DFT results

Q: What does AM05 give for Hf2NbIr9 [P-3m1]?
A: The formation energy is -0.74 eV per atom.

Q: What does HSE06 give for Co3AuSn2 [No. 164] (remark: doubtful: it includes the strain energy of another functional's geometry)?
A: The formation energy is 0.10 eV per atom.

Task: estimate the HSE06 result for HfTa2Al2 [No. 127] (remark: doubtful: it includes the strain energy of another functional's geometry).
Answer: formation energy -0.32 eV per atom

Task: estimate the PET-OMat-S (machine-learned potential) result for BaLaNSe [No. 29].
Answer: formation energy -1.61 eV per atom

Task: estimate the r2SCAN result for ordered SnS1.5Se0.25Te0.25 [No. 160].
Answer: formation energy -0.42 eV per atom

Task: estimate the r2SCAN result for Ta4VMn5 [P4/mmm].
Answer: formation energy -0.12 eV per atom

Q: What does HSE06 give for TaSiP [P4/nmm] (remark: doubtful: it includes the strain energy of another functional's geometry)?
A: The formation energy is -0.72 eV per atom.

Task: estimate the PET-OMAD-S (machine-learned potential) result for ordered Ag2Zn0.5Cd0.5GeSe3Te [No. 6].
Answer: formation energy -0.19 eV per atom

Q: What does PBEsol give for Pb3SnSe4 [No. 123]?
A: The formation energy is -0.51 eV per atom.

Task: estimate the PBEsol result for Bi4Se3O4 [No. 38].
Answer: formation energy -0.92 eV per atom

Task: estimate the PBEsol result for Y2Pd6Sb3 [No. 189].
Answer: formation energy -0.68 eV per atom

Q: What does PBEsol give for MgZn2SSe2 [P3m1]?
A: The formation energy is -0.87 eV per atom.

Q: What does HSE06 give for CaIrO3 [No. 148] (remark: doubtful: it includes the strain energy of another functional's geometry)?
A: The formation energy is -1.62 eV per atom.

Q: What does r2SCAN give for V2Se3 [No. 8] (remark: doubtful: a missing or small moment may come from starting with too little spin, or none)?
A: The formation energy is -0.76 eV per atom.

Task: estimate the HSE06 result for Fe2Sn13 [No. 2] (remark: doubtful: it includes the strain energy of another functional's geometry).
Answer: formation energy 0.32 eV per atom

Q: What does optPBE-vdW give for Ag2ZnIn2S5 [No. 8] (remark: doubtful: it includes the strain energy of another functional's geometry)?
A: The formation energy is -0.58 eV per atom.

Q: What does HSE06 give for ordered Hf0.5Ti0.5Ni [No. 166] (remark: doubtful: it includes the strain energy of another functional's geometry)?
A: The formation energy is -0.38 eV per atom.

Q: What does SevenNet-l3i5 (machine-learned potential) give for Sc3Pd2 [No. 123]?
A: The formation energy is -0.74 eV per atom.

Q: What does PET-OMat-S+D3(BJ) (machine-learned potential) give for CuAgZnSiS4 [No. 7]?
A: The formation energy is -0.58 eV per atom.

Task: estimate the HSE06 result for Sr2TiPtO6 [No. 87].
Answer: formation energy -2.42 eV per atom

Task: estimate the r²SCAN+SOC result for RaCd2Sb2 [No. 164] (remark: doubtful: it includes the strain energy of another functional's geometry).
Answer: formation energy -0.64 eV per atom

Q: What does r2SCAN give for Sc4HfN4 [I4/m]?
A: The formation energy is -1.94 eV per atom.

Task: estimate the HSE06 result for KAlSe2 [C2/c].
Answer: formation energy -1.29 eV per atom

Task: estimate the BEEF-vdW result for CaBi [No. 123].
Answer: formation energy -0.69 eV per atom

Q: What does r²SCAN+rVV10 give for Al5AsSb4 [Imm2] (remark: doubtful: it includes the strain energy of another functional's geometry)?
A: The formation energy is -0.30 eV per atom.

Task: estimate the SOGGA result for Cu4Zn3Al2 [No. 164] (remark: doubtful: it includes the strain energy of another functional's geometry).
Answer: formation energy -0.14 eV per atom

Q: What does LDA give for MnFe2Co3Ni4 [No. 25] (remark: doubtful: it includes the strain energy of another functional's geometry)?
A: The formation energy is 0.01 eV per atom.

Q: What does LDA give for WCo2Ni [I-4m2] (remark: doubtful: it includes the strain energy of another functional's geometry)?
A: The formation energy is -0.08 eV per atom.

Q: What does PET-MAD-S 1.6 (machine-learned potential) give for AgAu8Cu6 [No. 148]?
A: The formation energy is 0.06 eV per atom.

Task: estimate the SG4 result for CdZnPbGeAs4 [I-4].
Answer: formation energy 0.04 eV per atom

Q: What does r2SCAN give for La3InGe [No. 69]?
A: The formation energy is -0.70 eV per atom.

Q: What does rev-vdW-DF2 give for NbW3S8 [Pm] (remark: doubtful: it includes the strain energy of another functional's geometry)?
A: The formation energy is -1.11 eV per atom.